According to HSE06 hybrid DFT, the tungsten-calcium pair (W_Hf–Ca_Hf) in m-HfO2 (charge +1, spin 1/2, about C1 symmetry, nucleus: Ca with 7 O at 2.22 to 2.43 Å, part of the defect, 2.27 Å from the atom with the most spin) (remark: this charge is never the stable one; the isotropic part lacks core polarization) has a ⁴³Ca hyperfine tensor eigenvalue of smallest absolute value of -0.42 MHz, a Ca-43 hyperfine principal value with the intermediate modulus of 1.22 MHz and a principal ⁴³Ca hyperfine coupling largest in magnitude of 1.27 MHz.
According to r2SCAN+rVV10 with HSE06 band edges, an yttrium-for-antimony substitution in stibnite (Sb2S3) (on the 4c site with 5 S neighbours at a mean 2.70 Å) has a 0–0 transition energy for hole capture starting from charge state -2 of 1.17 eV.
At the LAK on r2SCAN geometries level, an O atom (bonded to 3 In and 1 Zn; 3.29 Å from the defect) at an O vacancy with one H 2.6 Å away (charge -1; as H on metal; the missing O was bonded to 1 In, 1 Ga and 2 Zn; the metals nearest to the vacant site are Ga at 1.6 Å, In at 1.7 Å, Zn at 2.2 Å, Zn at 2.3 Å and Zn at 3.6 Å) in amorphous mixed oxide of indium, gallium and zinc in the atomic proportions 2:1:1 (remark: such values missed their lab check; a learned potential made the glass; metals trap two of the electrons, and in HSE06 such forms are almost never as stable as charge +1) shows an oxygen-17 quadrupolar coupling C_Q of -2.25 MHz.
According to DFT (PBEsol), a kink in the [-111]-oriented step on the (211) surface of W [Im-3m, #229] (unreconstructed, from the vicinal (15 7 10) surface with kinks 8.2 Å apart and terraces 11.7 Å wide, for the W atom with 9 neighbours within 3.28 Å) has an outward displacement from the bulk position normal to the vicinal surface of -0.12 Å, an average change from bulk in the lengths of bonds to neighboring atoms of -1.9 % and a mean energy of the filled d states (EF set to zero) of -2.37 eV.
According to ωB97M-V/C-PCM//B3LYP-D4, cleavage of the lateral-edge Si-O bond of SiF-O at a corner of the Si6O9 prism cluster for SiO2, other corners H-terminated, by HF in aqueous solution (3 further explicit waters, etchant at 1 mol/L, associative path) (remark: this method missed its lab check; in ωB97M-V/SMD it lies below a neighboring minimum, so is no barrier from that side) has a ΔG(separated reactants → H-transfer TS3) at 25 °C of 59.7 kJ mol⁻¹.
According to r2SCAN+rVV10//rev-vdW-DF2, Ir(EtCp)(CO)2 adsorbed on Ir(111) precovered with 7.4 O per nm² (1.61 nm² cell) (remark: the same calculation in rev-vdW-DF2 missed its lab check on clean surfaces) has an adsorption energy E_ads (negative = bound) of -2.62 eV.
According to DD-r2SCAN, the zinc-lithium pair (Zn_Ga–Li_Ga) in GaN (net spin 1 μB at charge -2 and 0 μB at charge -3) (remark: the pair isn't bound at some charges; from an extrapolated curve; such barriers missed their lab check, and real ones can be far lower) has an Eb,p (classical, CC diagram, q = -3 before capture) of 1.49 eV.
According to r2SCAN meta-GGA, an O atom (bonded to 4 Zn; 3.10 Å from the defect) at interstitial H (charge +1; as a hydroxyl; nearest metals Zn at 2.4 Å, Zn at 2.5 Å, Zn at 2.6 Å, Zn at 2.6 Å and Ga at 2.8 Å) in gallium zinc oxide (amorphous, 1 Ga per 5 Zn) (remark: such values missed their lab check; a learned potential made the glass) has an oxygen-17 quadrupolar coupling C_Q of -2.05 MHz and an electric field gradient asymmetry parameter of 0.52.
At the DD-PBE0 on HSE06 geometries level, a zirconium-for-magnesium substitution in MgO (charge +1, spin 1/2, about D4h symmetry, nucleus: O with 5 Mg at 2.06 to 2.14 Å and 1 Zr at 2.18 Å, 2.18 Å from the atom with the most spin, mean of 4 alike) shows a ¹⁷O A_iso of -1.13 MHz, a ¹⁷O anisotropic HFCC A_aniso (A∥ = A_iso + 2A_aniso) of -6.83 MHz, a ¹⁷O quadrupole coupling constant of -0.86 MHz and a net unpaired spin inside the atomic Voronoi polyhedron of 0.059 electrons.
According to ωB97M-V/C-PCM//B3LYP-D4, Si-Ge bond oxidation in an aqueous medium with H2SO5 as the oxidizing agent (SiGe represented by a SiH(GeH3)2-GeH3 cluster) (3 further explicit waters, etchant at 1 mol/L, its parts already together, one-step oxidation) (remark: this method missed its lab check; another saddle is lower in this method; ωB97M-V's barriers for Ge and SiGe are far above those from measured etch rates) has an overall free-energy barrier ΔG‡ (25 °C, largest climb from the reactants or any earlier minimum) of 163.6 kJ mol⁻¹ and a log10 of the Eyring rate constant per bond (s⁻¹) at 25 °C and 1 M preassociated etchant of -15.9.
According to PBE0-D3(BJ), the gas-phase reaction [Lu(OMe)3]2 → 2 Lu(OMe)3 (remark: not checked against measurements) has a molar reaction entropy Δ_rS_m at 298 K and 1 bar of 189 J/(mol K).
According to LC-ωPBE-D3(BJ)/SMD//B3LYP-D4, the Ga-O bond-breaking step in the wet etch of Ga(OH)2(H2O)-OSi(OH)3 (cluster model of Ga silicate) by aqueous H2O2 (O-O bond retained) (3 further explicit waters, etchant at 1 mol/L, a path on which the metal first binds the new group) (remark: this method missed its lab check; the change with temperature is unreliable; the metal has fewer neighbors than in many solids, so may react far more easily than its film; the metal may hold too few waters; ωB97M-V's barriers on metals are below measured ones; forms with a further bridge, which can be much lower, were left out) has a log10(k_Eyring/s⁻¹) per bond at 80 °C with 1 mol/L etchant of 4.1.
According to ωB97M-V//ωB97X-D3(BJ), the metathesis reaction GeH3CH3 + Al(CH3)3 → GeH2(CH3)2 + AlH(CH3)2 in the gas phase (remark: not checked against measurements) has a heat of reaction ΔH at 298 K of 14.6 kJ mol⁻¹, a ΔGr at 1 bar and 100 °C of 11.9 kJ mol⁻¹, a ΔGr at 1 bar and 200 °C of 10.8 kJ mol⁻¹, a ΔGr at 1 bar and 300 °C of 9.7 kJ mol⁻¹ and a ΔGr at 1 bar and 400 °C of 8.6 kJ mol⁻¹.
According to LC-ωPBE-D3(BJ)/SMD//B3LYP-D4, the attack of H3PO4 on SiF3-OAl(OH)2(H2O) (a cluster representing aluminum silicate) that breaks the Si–O bond in water (3 further explicit waters, etchant at 1 mol/L, associative path) (remark: this method missed its lab check; the change with temperature is unreliable; the metal has fewer neighbors than in many solids, so may react far more easily than its film; the metal may hold too few waters; forms with a further bridge, which can be much lower, were left out) has a log10(k_Eyring/s⁻¹) per bond at 80 °C with 1 mol/L etchant of 6.4 and a log10(k_Eyring/s⁻¹) per bond at 160 °C with 1 mol/L etchant of 7.7.
At the r2SCAN+rVV10 with HSE06 band edges level, a gallium-for-aluminum substitution in Al4Sb3As [P-43m, #215] (an ordered alloy, with the pure elements as reservoirs) (remark: not checked against measurements) shows a formation energy with the Fermi level at midgap of 0.16 eV and a thermodynamically stable charge state at EF = E_VBM + Eg/2 of 0.00 e.
According to LAK on r2SCAN geometries, an O atom (bonded to 3 In; 2.80 Å from the defect) at interstitial H (charge -1; as a hydroxyl; nearest metals In at 2.6 Å, In at 2.7 Å, In at 2.7 Å, In at 2.9 Å and In at 3.5 Å) in non-crystalline In2O3 (remark: such values missed their lab check; a learned potential made the glass; it may ionize in a larger cell; metals trap two of the electrons, and in HSE06 such forms are almost never as stable as charge +1; includes a lasting rearrangement of the glass) has an oxygen-17 quadrupolar coupling C_Q of -4.07 MHz.